Computed values

crystal & symmetry & case & functional & margin from the conduction edge up to the lowest empty d level by G0W0 from r2SCAN [eV] \\
\hline
CuMnVO4 & Cmcm & start: r²SCAN & spin-polarised G₀W₀@r²SCAN & 0.00 \\